Computed values

| Crystal | Space group | Method | Remark | Energy of mixing from SiO2 and GeO2 in the P6222 structure [meV/atom] |
|---|---|---|---|---|
| Si2GeO6 | C222 | GGA-PBEsol | doubtful: the cell and its end members may not have kept one structure | 4.004 |